First-principles data

| compound | space group | case | method | remark | result |
|---|---|---|---|---|---|
| bare Si(100), with buckled dimers (p(2×2)) | - | N atom (in C3H10NSi; bonded to H and Si, and to Si of the surface) of reacted SiMe3(NHSiMe3) (split into C3H9Si (on Si) and C3H10NSi (on Si)), coverage 0.85 per nm² | HSE06 ΔSCF on r2SCAN+rVV10 geometries | its lab check passed, but had no case like this; other products may be lower | core-level N 1s binding energy (from the vacuum level of the adsorbate-free surface, calibrated to one measured line) 402.41 eV |
| cubic ordered In0.75Al0.25As | P-43m | Si_As, atomically ordered alloy | r2SCAN+rVV10 | - | Bader charge of the Si atom (defect charge 0) -0.82 e; Bader charge of the Si atom (defect charge -1) -0.89 e |
| reaction Ni(CH2CHCH2)(Cp)* → Ni(cyclo[CCHCHCHCH])(CH2CHCH2)* + H* on Al/Ni-terminated NiAl(110) precovered with 12.8 Al per nm² | - | surface cell area 0.94 nm² | rev-vdW-DF2 | this method missed its lab check on clean surfaces' barriers | activation barrier from the adsorbed reactant 1.13 eV; energy of the transition state relative to the gas-phase reactant 0.36 eV |
| Mg-doped wurtzite ZnO with Mg on 50% of cation sites | - | (0001) film, 0% biaxial strain, one Zn24Mg24O48 SQS | LDA | not checked against measurements | static permittivity perpendicular to c (at fixed strain) 6.93; static permittivity along c (at fixed strain) 7.97 |
| SiO2(101) (α-cristobalite, 4.9 single silanols/nm²) | - | band of the Hf-O stretch of OH bonded to Hf (the 3rd highest in wavenumber of 3 such; 2 modes per cell) at the reacting site before the step Hf-O-H* + SiCl4 → Hf-O-SiCl3* + HCl (earlier: HfCl4 binds at O-H and loses Cl as HCl, then H2O replaces the grafted group's Cl with OH, releasing HCl (three times)), cell area 1.6 nm² | PBEsol | - | mean length of the stretching bonds 2.024 Å |
| amorphous In-Ga-Zn oxide (In:Ga:Zn = 5:1:6) | - | H atom (neighbours Ga at 1.78 Å (which has 4 O); nearest O at 1.94 and 2.50 Å) at interstitial H (charge 0; as H on metal; nearest metals Ga at 1.8 Å, Zn at 2.6 Å, Zn at 2.7 Å, Ga at 2.7 Å and In at 3.1 Å) | HSE06 on r2SCAN geometries | a learned potential made the glass; this form is never the stable one in HSE06 | isotropic ¹H hyperfine coupling 890 MHz; principal ¹H hyperfine value (smallest in size) 883 MHz; principal ¹H hyperfine value (middle in size) 890 MHz; principal ¹H hyperfine value (largest in size) 898 MHz |
| fluorinated wurtzite ZnO(10-10), with 11.9 F per nm² | - | O atom (in CHO2; bonded to C, and to Zn of the surface) of reacted HCOOH (split into CHO2 (on Zn) and H (on O)), adsorbed at an areal density of 0.75/nm² | HSE06 ΔSCF on r2SCAN+rVV10 geometries | not checked against measurements; the surface is metastable, as it has a lower form; other products may be lower | core-level O 1s binding-energy shift (relative to O bonded to C in gaseous HCOOH) -0.04 eV |
| gaseous SnF3Br | - | name: bromotrifluorotin | binary-encounter-Bethe (BEB) theory on Hartree-Fock orbitals with an ωB97M-V threshold | not checked against measurements | electron-impact ionization rate coefficient (Maxwellian electrons, kT = 2 eV) 8e-17 m³/s; electron-impact ionization rate coefficient (Maxwellian electrons, kT = 3 eV) 8.9e-16 m³/s; electron-impact ionization rate coefficient (Maxwellian electrons, kT = 5 eV) 7.5e-15 m³/s; electron-impact ionization rate coefficient (Maxwellian electrons, kT = 10 eV) 4.8e-14 m³/s |
| bare W(110) | - | bis(ethylbenzene)molybdenum adsorbed on a full inhibitor layer of acetylacetone (enol) (bound by Hacac → C5H7O2* + ½ H2; 2.7 per nm²), 1.48 nm² cell, gas at 10 Pa | transition-state theory on r2SCAN+rVV10 | not checked against measurements; with estimated vibrations | log10 of the equilibrium fractional coverage by the intact molecule, ignoring reactions (250 °C) -8.1 |
| a-Al2O3/a-InGa3Zn2O8 stack | - | O atom (bonded to 2 Al at 1.78 to 1.89 Å and 1 Ga at 1.90 Å; 1.4 Å into the amorphous Al2O3 from the interface) in a stack | PBEsol ΔSCF on HSE06 geometries | atoms' shifts narrowly missed their lab check; one small model of the interface; includes this model's interface dipole | core-level O 1s binding-energy shift (relative to the mean line inside the amorphous InGa3Zn2O8) 0.58 eV; initial-state part of the O 1s shift (relative to the mean line inside the amorphous InGa3Zn2O8) -0.11 eV; final-state (screening) part of the O 1s shift (relative to the mean line inside the amorphous InGa3Zn2O8) 0.69 eV |
| elementary step Mo(CH2CHCH2)* + * → Mo* + CH2CHCH2* on Mo(321) | - | - | RPBE//rev-vdW-DF2 | the barrier may be too low, as DFT didn't follow the whole path | activation barrier from the adsorbed reactant 0.68 eV |
| a-HfO2/a-Al2O3 stack | - | Hf atom (bonded to 7 O at 2.04 to 2.61 Å; 3.4 Å into the amorphous HfO2 from the interface) in a stack | HSE06 | one small model of the interface | intrinsic-atomic-orbital (IAO) charge of Hf (ground state) 1.53 e |
| amorphous indium gallium zinc oxide with an atomic ratio of In:Ga:Zn = 3:1:1 | - | O atom (bonded to 2 In and 1 Ga; 3.73 Å from the defect) at an O vacancy holding one H (charge -1; as H on metal; the missing O was bonded to 3 In and 1 Ga; nearest metals Ga at 1.4 Å, In at 2.0 Å, In at 2.5 Å, In at 3.6 Å and Ga at 3.9 Å) | HSE06 on r2SCAN geometries | such values missed their lab check; a learned potential made the glass; metals trap two of the electrons, and in HSE06 such forms are almost never as stable as charge +1 | quadrupole coupling C_Q of ¹⁷O 5.59 MHz |
| Cl-for-O substitution in amorphous In-Zn oxide with 1 In to every 1 Zn | - | threefold O site in the pristine host, with Zn at 1.95 Å and In at 2.05 and 2.11 Å | HSE06 | a learned potential made the glass; not checked against measurements; one site in one model; includes a lasting rearrangement of the glass | transition level below conduction band (+1/-1) -1.14 eV |
| wurtzite InN | - | F_N, charge +2, defect conc. 1E20 cm-3, w/o free-carrier scattering | HSE06 (partly with r2SCAN force constants) + T-matrix and Boltzmann transport | the same calculation in r2SCAN missed its lab check on dopants that give free carriers; the defect's scattering is probably a little low | mean phonon-defect scattering rate (0.5 THz) 0.012 ns⁻¹; mean phonon-defect scattering rate (1 THz) 0.27 ns⁻¹; mean phonon-defect scattering rate (1.5 THz) 2.6 ns⁻¹; mean phonon-defect scattering rate (2 THz) 39 ns⁻¹; mean phonon-defect scattering rate (3 THz) 61 ns⁻¹; mean phonon-defect scattering rate (4 THz) 52 ns⁻¹ |
| gas-phase dissociative electron attachment e⁻ + MoO2Et → Mo(O)Et⁻ + O | - | - | B2GP-PLYP-D3(BJ)//ωB97X-D3(BJ) | not checked against measurements; a ground state's spin is unsure; spin-contaminated | thermochemical threshold energy at 0 K 6.11 eV |
| the gas-phase dissociative electron attachment e⁻ + P(NCO)3 → P(NCO)2 + NCO⁻ | - | - | B2GP-PLYP-D3(BJ)//ωB97X-D3(BJ) | not checked against measurements | thermochemical threshold energy at 0 K 0.12 eV |
| amorphous InGaZnO4 cooled from the melt at 270 K/ps | - | O atom (of a hydroxyl; neighbours Ga at 1.85 Å (which has 4 O), In at 2.21 Å (5 O); H at 0.967 Å; 0.97 Å from the defect) at interstitial H (charge +1; as a hydroxyl; nearest metals Ga at 2.5 Å, In at 2.7 Å, Zn at 3.0 Å, In at 3.2 Å and Ga at 3.6 Å), broadened by 1 eV, energy scale aligned to the experimental peak of ZnO | r2SCAN with a full core hole | not checked against measurements; a learned potential made the glass | peak cross-section of the O K-edge absorption (1st of 2 peaks) 1.23 Mb; peak cross-section of the O K-edge absorption (2nd of 2 peaks) 1.05 Mb |
| reaction in which HF2⁻ cleaves the Zr–N bond of ZrF3-NHZr(OH)3, a model fragment of an oxidised zirconium nitride surface, in an aqueous medium | - | extra explicit waters: 3, etchant: 1 M, path: new group binds to the metal first | ωB97M-V/C-PCM//B3LYP-D4 | this method missed its lab check; another path, with a much lower barrier, may be taken instead; the metal has fewer neighbors than in many solids, so may react far more easily than its film; the metal may hold too few waters; ωB97M-V's barriers on metals are below measured ones; forms with a further bridge, which can be much lower, were left out | Gibbs energy barrier at 25 °C (largest rise from the reactants or any minimum reached first) 95.0 kJ/mol; log10 of the Eyring rate per bond in s⁻¹ (25 °C, 1 mol/L of etchant) -3.8 |
| rutile TiO2 | - | Mg_Ti, Q = -1, S = 1/2, point group ~Cs | r2SCAN on HSE06 geometries | this charge is never the stable one | net spin on all the Mg atoms 0.00 electrons; net spin on all the O atoms 1.07 electrons; net spin on all the Ti atoms -0.07 electrons |
| anatase TiO2 with 1 B for Ti and 1 interstitial H in 8 formula units | - | lowest arrangement found, stress-free | r2SCAN+rVV10 | this method missed its lab check; these methods wrongly put other TiO2 phases below rutile | energy relative to the rutile phase 38.0 meV per formula unit |
| bare Pt(111) | - | one impact of a neutral 4 eV Xe atom, incident at 45° from the normal, on a line that passes 1.17 Å from Pt at the top and 1.94 Å from Pt at the top, slab at 0 K | r2SCAN molecular dynamics | not checked against measurements; one trajectory, not a mean | number of the slab's bonds left broken 0.00 |
| the reaction Ta(C2H5)Br4* → TaBr4* + C2H5* on Al-terminated Al3Ta(110) | - | - | r2SCAN+rVV10//rev-vdW-DF2 | the same calculation in rev-vdW-DF2 missed its lab check; the barrier may be too low, as DFT didn't follow the whole path | activation barrier from the adsorbed reactant 0.47 eV |
| Y-substituted Al0.75Sc0.25N in the layered hexagonal phase, kept flat, with Y at 16.7% cation-site occupancy | - | +2% biaxial strain relative to the wurtzite phase's (0001) plane, one Al28Sc12Y8N48 SQS cell | PBEsol | not checked against measurements | lattice constant a 3.425 Å; lattice constant c 4.519 Å |
| the gas-phase dissociative ionization e⁻ + RuCl3(OH) → RuCl3 + OH⁺ + 2 e⁻ | - | - | CCSD(T)//ωB97X-D3(BJ) | not checked against measurements; some of this molecule's thresholds have a large triples correction | thermochemical threshold energy at 0 K 15.58 eV |
| 3C-SiC | F-43m | H on C's site, charge +3, no free-carrier scattering | r2SCAN + T-matrix and Boltzmann transport | this method missed its lab check on dopants that give free carriers; the defect's scattering is probably a little low; rough, as it's largely extrapolated to long waves; rough, as an atom is too loosely held to be harmonic | lattice thermal conductivity at 300 K (1e21 defects/cm³) 60.6 W/(m K) |
| amorphous In-Ga oxide (In:Ga = 1:1) | - | O atom (neighbours In at 2.04 Å (which has 6 O), In at 2.14 Å (5 O), In at 2.15 Å (7 O); 3.4 Å from the defect) at an O vacancy (charge 0; the missing O was bonded to 1 In and 2 Ga; nearest metals Ga at 1.4 Å, Ga at 1.6 Å, In at 2.6 Å, In at 3.8 Å and In at 3.9 Å) | LAK with a full core hole on r2SCAN geometries | such values missed their lab check; a learned potential made the glass | shift of the onset of the O K-edge absorption (relative to the same atom without the defect) -0.48 eV; shift of the centroid of the O K-edge absorption (relative to the same atom without the defect) 0.34 eV |
| the gas-phase ligand exchange AlF3 + Al(CH3)2Cl → AlClF2 + Al(CH3)2F | - | - | collision-limit rate theory on ωB97M-V//ωB97X-D3(BJ) | not checked against measurements; no saddle was found, and the real rate may be far lower; the pair may be trapped as a complex | log10 of an upper bound on the rate constant in cm³ molecule⁻¹ s⁻¹ (100 °C, high-pressure limit) -9.5; log10 of an upper bound on the rate constant in cm³ molecule⁻¹ s⁻¹ (200 °C, high-pressure limit) -9.5; log10 of an upper bound on the rate constant in cm³ molecule⁻¹ s⁻¹ (300 °C, high-pressure limit) -9.5; log10 of an upper bound on the rate constant in cm³ molecule⁻¹ s⁻¹ (400 °C, high-pressure limit) -9.4 |
| one W atom on free-standing monolayer h-BN with a four-atom hole (one B and its three neighbours) | - | - | RPBE on r2SCAN+rVV10 geometries | the same calculation in r2SCAN+rVV10 missed its lab check | binding energy (at its deepest site, against the free atom, positive if bound) 2.54 eV; energy relative to an adatom on the pristine sheet (at its deepest site) -2.66 eV |
| molybdenum-doped SnO2 (P42/mnm) with [Mo_Sn] = 8.6×10²⁰ cm⁻³ (3.12% of that sublattice) | - | regularly spaced neutral dopants, constrained to the pristine r2SCAN cell | r2SCAN | the same calculation in HSE06 missed its lab check; dopant states pin the Fermi level, so the carrier count is an estimate | change from spin-orbit coupling in the optical effective mass (undoped host with as many electrons in rigid bands) 0.0 % |
| Si(OH)-NH + H3PO4 reaction (aq, Si–N cleavage, corner site of the Si4(NH)6 cage model of silicon nitride, other corners bearing H) | - | 3 extra explicit H2O, [etchant] = 1 M, associative pathway | ωB97M-V/SMD//B3LYP-D4 | this method missed its lab check | electronic energy of the reactant complex relative to the separated reactants -84.4 kJ/mol; electronic energy of the first transition state relative to the separated reactants (Si-O forms) -82.5 kJ/mol; electronic energy of the intermediate relative to the separated reactants (adduct) -103.0 kJ/mol; electronic energy of the second transition state relative to the separated reactants (Si-N breaks) -94.6 kJ/mol; electronic energy of the product complex relative to the separated reactants -192.1 kJ/mol |
| 4-layer stack of BN in Ab Ca Ac Cb stacking | - | registry given bottom first, anions in caps | optB86b-vdW | not checked against measurements | valence band maximum relative to the vacuum above -5.884 eV; conduction band minimum relative to the vacuum above -1.562 eV |